formula & space group & case & method & remark & result \\
\hline
bixbyite In2O3 & Ia-3 & Mo on In's site, C2-symmetric In site, charge +3 & r2SCAN + T-matrix & not checked against measurements; the defect's scattering is probably a little low; a charged defect's resonance can depend on the cell's size & lowest resonant phonon-scattering frequency, sharp or broad, from the scattering phase shifts 4.0 THz \\
amorphous Ga-Zn-O with Ga:Zn = 5:1 & - & O atom (neighbours Ga at 1.81 Å (which has 4 O), Ga at 1.89 Å (5 O), Ga at 2.03 Å (5 O); 2.26 Å from the defect) at an O vacancy (charge +2; the missing O was bonded to 3 Ga; nearest metals Ga at 2.2 Å, Ga at 2.5 Å, Ga at 2.6 Å, Ga at 3.1 Å and Zn at 3.1 Å) & r2SCAN with a full core hole & such values missed their lab check; a learned potential made the glass & chemical shift of the O K absorption edge onset vs. the same atom with the defect absent -0.24 eV; ΔE$_{centroid}$ (O K-edge XAS, relative to the same atom without the defect) 0.17 eV \\
substitutional P on the Ti site in amorphous Ti$_{38}$B$_{25}$N$_{37}$ & - & site average & r²SCAN & not checked against measurements; a learned potential made the glass; only 1 site gave a value; sites were chosen for an easy hop of the host's atom & binding energy with an adjacent titanium vacancy, positive when binding is favorable 0.92 eV; vacancy-hop activation energy relative to Ti self-diffusion (migration barrier difference minus binding energy) -0.16 eV \\
molybdenum & Im$\bar{3}$m & substitutional Fe on the Mo site at the 1/2⟨111⟩ 71° mixed dislocation, b = 1/2⟨111⟩, ξ ∥ ⟨111⟩, (110) glide plane, defect repeated periodically every 8.1 Å along the line & r2SCAN on PBEsol geometries & this method missed its lab check in other metals & E$_b$ to the dislocation, positive if attractive 0.73 eV \\
the reaction Rh(CH2CHCH2)3* + H* → Rh(CH2CHCH2)2* + CH3CHCH2* on Rh(100) & - & - & optB88-vdW//rev-vdW-DF2 & this method puts whole depositions too far uphill; a bond is so stretched that an adsorbate may be little more than its pieces & surface reaction energy ΔE, each adsorbate in its own cell -0.35 eV \\
Ni5Al3 & Cmmm & interstitial N next to a vacancy of Ni, vacancy on the 2a Ni site, with the a axis shorter than b & RPBE & not checked against measurements & E$_f$ − E$_f$,min for N sites, Ni-rich limit bounded by zero native defect formation energy 0.90 eV; E$_f$ − E$_f$,min for N sites, Al-rich limit bounded by zero native defect formation energy 0.58 eV; relative formation energy of N (most stable site = 0) at chemical potentials midway between the two limits 0.74 eV \\
the aqueous cleavage of the Si-Br bond of Si(SiH3)3-Br (a cluster model of silicon after a halogen's etch) by acid hydrolysis with H3O⁺ & - & 2 further explicit waters, etchant at 1 mol/L, associative path & r2SCAN-D4/SMD//B3LYP-D4 & this method missed its lab check; rough, as its top isn't a saddle; probably too high, as the hydronium must stay beside the bond & free energy of activation ΔG$_{act}$ (25 °C, max. rise from reactants or any prior minimum) 85.7 kJ mol⁻¹; log10(k$_{Eyring}$/s⁻¹) per bond at 25 °C with 1 mol/L etchant -2.2 \\
am-InGaZnO$_4$ with a surface OH concentration of 6.9 per nm² & - & surface Ga atom (bonded to 3 O, and to O of the adsorbate; 1.5 Å below the adsorbate-free surface's top heavy atom) beside the adsorbed product of the step O-Ta(NtBu)(NEt2)2* + H2O → O-Ta(NtBu)(NEt2)(OH)* + HNEt2 (earlier: Ta(NtBu)(NEt2)3 binds at O-H and loses NEt2 as HNEt2), adsorption density 0.86 nm⁻² & r2SCAN ΔSCF on r2SCAN+rVV10 geometries & its lab check passed, but had no case like this; one small patch, and a learned potential made the glass; the surface is metastable, as it has a lower form; the product may have lower forms & Ga 2p3/2 core-level shift with respect to the substrate line 0.54 eV; ΔBE_initial(Ga 2p3/2) vs. substrate peak 0.21 eV; core-hole screening contribution to the Ga 2p3/2 BE shift relative to the substrate signal 0.33 eV \\
amorphous In-Zn-O with In:Zn = 1:2 & - & Zn atom (bonded to 4 O; 3.28 Å from the defect) at interstitial H (charge +1; as a hydroxyl; nearest metals Zn at 2.3 Å, Zn at 2.5 Å, In at 2.7 Å, In at 2.7 Å and In at 2.7 Å) & r²SCAN & such values missed their lab check; a learned potential made the glass & ⁶⁷Zn NMR quadrupolar coupling parameter C_Q 17.8 MHz; quadrupolar asymmetry 0.86 \\
clean m-HfO$_2$($\bar{1}$11) & - & F atom (bonded to Hf of the surface) of reacted SF4 (split into F3S (on Hf and O) and F (on Hf)), adsorption density 0.76 nm⁻² & HSE06 ΔSCF on r2SCAN+rVV10 geometries & its lab check passed, but had no case like this; other products may be lower & E$_B$(F 1s) (adsorbate-free surface E$_{vac}$ = 0, calibrated to one experimental line) 689.26 eV \\
bare Co(0001) & - & C atom (bonded to 4 C) of intact adsorbed tBuCOOH, coverage 1.19 per nm² & PBEsol ΔSCF on r2SCAN+rVV10 geometries & its lab check passed, but had no case like this; the hole is probably overscreened in this small cell; a charge-transfer final state, so the main line may lie higher & E$_B$(C 1s) (E$_F$ = 0, calibrated to one experimental line) 286.12 eV \\
a-SiO$_2$ with one OH per six Si and one extra Ir atom & - & defect charge +1, energetically preferred site of each cell, arithmetic mean over cells & r²SCAN & the glass is a bond-switching model & Bader charge of Ir 0.96 e; total spin magnetic moment 0.7 μ_B \\
stack of two α-In$_2$Se$_3$-type Al$_2$Se$_3$ quintuple layers in the AbBcA BaCcB configuration with their tetrahedrally coordinated sides at the outer surfaces & - & bottom-up stacking notation, uppercase anions & LDA & not checked against measurements & E$_{VBM}$ − E$_{vac}$ (top side) -4.761 eV; conduction band edge with respect to the vacuum level above the slab -3.343 eV \\
reconstructed, unterminated monoclinic ZrO$_2$ (001) & - & recoil ejection of Zr from the surface, Zr bonded to 5 O atoms of the slab and 0.92 Å lower than the highest atom, initial velocity along the outward normal, 1.07 nm² supercell, T = 0 K & r2SCAN+rVV10 on r2SCAN geometries & not checked against measurements; the free atom's calculated spin isn't the real one's & vertical dissociation energy for removing a neutral zirconium atom at fixed geometry 22.49 eV \\
gas-phase silylation reaction MoOF$_4$ + SiHCl$_3$ → MoO(SiCl$_3$)F$_3$ + HF & - & - & ωB97X-D3(BJ) (ωB97X-V for some structures) & - & entropy of the singlet transition state relative to the separated reactants at 298 K and 1 bar -159.1 J/(mol K); ZPE contribution to ΔH‡ relative to the separated reactants on the singlet surface -5.8 kJ mol⁻¹ \\
Ru_4 on α-cristobalite SiO$_2$(101) with 4.9 Cl/nm² & - & lowest-energy isomer identified, without surface reaction & r2SCAN+rVV10 & this method missed its lab check; may include a change of the surface itself; rests on an intact structure that is metastable against reacting with the surface & island binding energy per atom with respect to well-separated adatoms (> 0 if bound) 2.10 eV; adatom detachment energy (one atom, final state an isolated adatom) 3.48 eV; formation energy per atom with respect to bulk metal 3.66 eV; average binding energy per atom of the supported cluster, free-atom reference (positive = bound) 3.01 eV; binding energy relative to separate adsorbed clusters of 2 and 2 atoms (positive if bound) 4.87 eV \\
interstitial Rh atom in phosphosilicate glass with P/Si ratio 1/8 & - & q = +1, mean over supercells & r²SCAN & not checked against measurements; the glass is a bond-switching model & barrier for 10 Å migration out of its deepest site 1.23 eV \\
ordered Hf$_{0.5}$Zr$_{0.5}$O$_2$ & Pc & complex formed by Mg incorporated on the Hf sublattice and Ta incorporated on the Hf sublattice, chemically ordered alloy, most stable configuration at every charge state & DD-r2SCAN & not checked against measurements & relaxation volume for q = -1, E$_F$ at the VBM -1.8 Å3; relaxation volume at charge -1, Fermi level at the bottom of the conduction band -4.0 Å3; biaxial strain coefficient of the formation energy ((001) plane, tensile strain positive) in charge state -1, Fermi energy at the valence-band maximum 55 meV/%; slope of defect formation energy vs. tensile strain, uniaxial stress along [100], charge -1, Fermi level at the valence band edge 29 meV/% \\
ordered Mg$_{0.125}$Zn$_{0.875}$Se & F$\bar{4}$3m & Ge incorporated on the Zn sublattice, chemically ordered alloy, 4b site, 4 Se neighbors, mean bond length 2.47 Å & DD-RSH-CAM & - & E(2+/+) - E$_{VBM}$ 1.53 eV; E$_{CBM}$ - E(2+/+) 1.67 eV; E(+/0) - E$_{VBM}$ 1.78 eV; donor ionization energy (+/0) 1.42 eV \\
elementary step SiCl$_4$(ads) → SiCl$_3$(ads) + Cl(ads) on Ni-terminated δ-Ni$_2$Si(100) (cell axes b < a < c) at Ni precoverage of 22.9 nm⁻² & - & simulation cell of 1.05 nm² in the surface plane & rev-vdW-DF2 & this method missed its lab check on clean surfaces' barriers; the saddle is mainly another motion than the bond's breaking; further bonds break past the saddle & activation energy from the adsorbed reactant 0.08 eV; energy of the activated complex relative to the reactant in the gas phase -0.83 eV \\
sapphire (alumina) & - & Nb incorporated on the Al sublattice, charge 0, spin 1, about C3 symmetry, nucleus: Nb with 6 O at 2.04 to 2.13 Å, part of the defect and with the most spin & r2SCAN on HSE06 geometries & - & Voronoi atomic spin population ρ 1.496 electrons \\
aqueous cleavage of the Si-H bond of SiH-H on an edge of a ten-atom cage cut from silicon and capped with H, as on a (100) face (a cluster model of silicon) by water (helped by H3PO4) & - & direct reaction in 1 M etchant without forming an adduct, 3 extra explicit solvent waters & ωB97M-V/SMD//B3LYP-D4 & this method missed its lab check & free energy of activation ΔG$_{act}$ (25 °C, max. rise from reactants or any prior minimum) 141.2 kJ mol⁻¹; log10(k$_{Eyring}$/s⁻¹) per bond at 25 °C with 1 mol/L etchant -12.0; log_10 of the per-bond second-order Eyring rate constant (M⁻¹ s⁻¹) at 25 °C in the dilute limit -12.0 \\
a-InGaZnO (In:Ga:Zn = 1:4:1) & - & O atom (neighbours Ga at 1.84 Å (which has 4 O), Ga at 1.85 Å (3 O), Zn at 1.97 Å (4 O); 3.22 Å from the defect) at an O vacancy holding one H (charge 0; as H on metal; the missing O was bonded to 2 Ga and 1 Zn; nearest metals Ga at 1.8 Å, Ga at 1.9 Å, Zn at 2.1 Å, Zn at 3.5 Å and In at 3.7 Å) & HSE06 on r2SCAN geometries & a learned potential made the glass; it may ionize in a larger cell; this form is never the stable one in HSE06 & s-like net spin within the atom's PAW radius 0.008 electrons; p-orbital spin population in the atom's PAW sphere 0.058 electrons \\
reaction of MoCl$_3$I$_2$ with HI to form MoCl$_2$I$_3$ and HCl in the gas phase & - & - & CCSD(T)//ωB97X-D3(BJ) & the same calculation in ωB97M-V missed its lab check on transition metals' reaction enthalpies & ΔH$_{rxn}$ at 298 K -13.4 kJ mol⁻¹ \\